Computed values

trigonal Gd2AsIBr [P3m1, #156] was studied in r²SCAN+rVV10, where its average volume per atom equals 30.5 Å³ per atom.

orthorhombic YPtSn2 [Cmcm, #63] was studied in DFT (r2SCAN), where its average volume per atom equals 23.7 Å³ per atom.

orthorhombic TlCo2PaO6 [Cmcm, #63] was studied in r²SCAN+U, where its average volume per atom equals 17.5 Å³ per atom.

LaPd2PtGe [I4mm] was studied in DFT (r2SCAN), where its average volume per atom equals 19.3 Å³ per atom.